Calculated properties

Task: estimate the r2SCAN+rVV10 result for a 3-atom Al cluster on Mo(110), with half a layer of O in threefold hollows (2×1) (lowest form found, including any reaction with the surface) (remark: it reacts with the surface, and a lower structure may well be missing).
Answer: min. d(Al–Al), intracluster 2.57 Å, shortest distance to a surface O atom 1.72 Å, total Bader charge of the cluster 4.17 e, m<sub>s</sub> of the cluster (Hirshfeld, net) 0.0 μ_B and E<sub>adh</sub>, frozen free-cluster reference (positive = bound) 9.01 eV

Task: estimate the r2SCAN with HSE06 band edges result for Au incorporated on the Hf sublattice in hafnon (HfSiO<sub>4</sub>).
Answer: ZPL energy for electron capture by the -1 charge state 4.35 eV, reorganization energy for electron capture by the q = -1 defect 1.04 eV, mean phonon energy ħω for electron capture at q = -1 87 meV, lower-bound Huang-Rhys factor for capture of an electron by the defect with charge -1 11.9, classical CC-diagram barrier to nonradiative electron trapping by a defect of charge -1 2.65 eV and luminescence band width at 300 K for capture of an electron by the defect with charge -1 0.73 eV